Calculated properties

The band of the rock of CH3 bonded to N (mixed with the antisymmetric N-C stretch of CH3 bonded to N; the 3rd highest in wavenumber of 3 such; one mode per cell) at the reacting site after the step Zn-O-H* + Hf(NMe2)4 → Zn-O-Hf(NMe2)3* + HNMe2 (earlier: ZnMe2 binds at O-H and loses Me as CH4, then H2O replaces the grafted group's Me with OH, releasing CH4) on α-cristobalite SiO$_{2}$(101) with a single-silanol density of 4.9 nm⁻² (simulation cell of 1.6 nm²) was studied in DFT-PBEsol (remark: not checked against measurements; the product may have lower forms; rough, from few k-points), where its infrared intensity (per cell, summed over both in-plane directions) equals 14 km/mol.

The band of the antisymmetric N-H stretch of weakly hydrogen-bonded NH2 bonded to Si (one mode per cell) at the reacting site after the step N-H* + HfCl4 → N-HfCl3* + HCl on a-Si$_{3}$N$_{4}$ with NH$_{2}$ and NH surface densities of 4.3 and 4.3 nm⁻² (simulation cell of 1.2 nm²) was studied in rev-vdW-DF2 (remark: not checked against measurements; one small patch, and a learned potential made the glass; the product may have lower forms), where its infrared intensity (per cell, field normal to the surface) equals 0.0 km/mol.

The band of the bend of OH bonded to Si (mixed with the Si-O stretch of OH bonded to Si; motion of the slab's own bonds; 4 modes per cell) on Si(100)-(2×1) surface made up of H–Si–Si–OH dimers with all OH groups on one side of the row (simulation cell of 1.2 nm²) was studied in rev-vdW-DF2 (remark: not checked against measurements), where its infrared intensity (per cell, field normal to the surface) equals 79 km/mol.